Compound & Case & Theory & Remark & Absolute height of the 1st of 6 peaks in the oxygen K-edge absorption spectrum [Mb] & σ$_{abs}$ at O K-edge peak 2 of 6 [Mb] & O K-edge absorption cross section at the 3rd of 6 peaks [Mb] & Oxygen K-edge X-ray absorption cross section at peak 4 of 6 [Mb] & Oxygen K-edge X-ray absorption cross section at peak 5 of 6 [Mb] & Oxygen K-edge X-ray absorption cross section at peak 6 of 6 [Mb] \\
\hline
amorphous InGaO_x (In/Ga = 3/1) & O atom (neighbours Ga at 1.86 Å (which has 4 O), Ga at 2.09 Å (6 O), In at 2.19 Å (6 O), In at 2.40 Å (6 O)), sample from quench run 6, no defects, structurally rearranged to lower energy, line broadening of 1 eV, absolute energy scale set by the measured peak of ZnO & LAK with a full core hole on r2SCAN geometries & not checked against measurements; a learned potential made the glass & 0.75 & 0.75 & 0.79 & 0.91 & 0.52 & 0.38 \\